Calculated properties

With HSE12s, we obtain for Pt7Ni2 (P-31m) a calculated energy band gap of 0.00 eV.